Computed values

Hf5Ta2N10 (C2/m, #12) by r2SCAN -> volume 14.6 Å³ per atom
Ca3Sn2As2Se2 (P-3m1, #164) by r2SCAN+rVV10 -> volume 25.9 Å³ per atom